Simulation summary

ordered Ba0.5Sr0.5ZnSn [P-3m1], -2.4% (0001) biaxial strain, out-of-plane dimension fixed
functional: DFT-PBEsol
electronic density of states near the Fermi level (within about 0.2 eV): 0.277 states/eV per atom
energy relative to the unstrained structure: 13.78 meV atom⁻¹
mean in-plane stress (negative in compression): -3.275 GPa

stannite-type Cu2GeHgS4, uniaxial strain ∥ [100]: +1%
functional: DFT-HSE06
calculated electronic band gap: 1.15 eV
measured: unstrained Cu2GeHgS4 (high-temperature orthorhombic, Pmn21): band gap = 1.6 eV

Al6Co4NiRh [Imm2], uniaxial strain ∥ [001]: -0.5%
functional: HSE12s
net spin moment: 0.44 μB/atom

BrFPb [C2/m]
functional: DFT-HSE06
calculated electronic band gap: 4.01 eV